Computed values

At the DFT (r2SCAN) level, substitutional O on an As site near the Al2O3/In0.5Ga0.5As(001) interface with As-terminated In0.5Ga0.5As (d = 4.4 Å from interface 1 on the In0.5Ga0.5As side, upper In0.5Ga0.5As (001) face with As termination contacting Al2O3, 2×Ga + 2×In coordination) (remark: one site in one model; one charge is only metastable; the same calculation in HSE06 missed its lab check) shows an ε(+1/0) − E_VBM, In0.5Ga0.5As of 0.42 eV.